DFT (r2SCAN) predicts that C1 Mn2 Sc1 Si2 Y1 (Cm) has a plasma frequency of 2.19 eV, a square root of the mean-square Fermi velocity of 2.47 ×10⁵ m/s, a resistivity–mean free path product (ρλ) of 26.8 ×10⁻¹⁶ Ω m², a minimum plasma frequency of 1.35 eV, a largest intraband plasma frequency of 2.75 eV and a ρλ product along the best axis of 17.1 ×10⁻¹⁶ Ω m².
DFT (r2SCAN) predicts that Cr4 Pd1 V5 (P4/mmm) has a distance between the nearest vanadium and chromium atoms of 2.51 angstrom and a distance between the nearest vanadium and palladium atoms of 2.69 angstrom.